DFT results

We ran vdW-DF3-opt1 on the (100) face of orthorhombic La2NiGaSi2 (space group Imm2) (8.3 Å film) and found that its work function is 3.52 eV.
When the (10-10) face of rhombohedral Sc4Zn3Si (space group R-3m) (6.7 Å film) is calculated with DFT-r2SCAN, the work function is 3.56 eV.
We ran DFT-HSE06 on the (10-10) face of trigonal NbTi2C3 (space group P-3m1) (13.3 Å film) and found that its work function is 4.06 eV.
When the (001) face of monoclinic Ca5Pd2 (space group C2/c) (7.6 Å film) is calculated with r2SCAN+D3(BJ)-ATM, the work function is 2.87 eV.